HSE06 hybrid DFT gives Pb_Zn in sphalerite (zinc monosulfide) a shortest Pb–S bond length, q = +2 of 2.50 Å, a magnitude of the Pb displacement from its lattice site for defect charge +2 of 0.05 Å, a shortest Pb–S bond length, q = +1 of 2.59 Å, a magnitude of the Pb displacement from its lattice site for defect charge +1 of 0.04 Å, a shortest Pb–S bond length, q = 0 of 2.69 Å and a magnitude of the Pb displacement from its lattice site for defect charge 0 of 0.20 Å.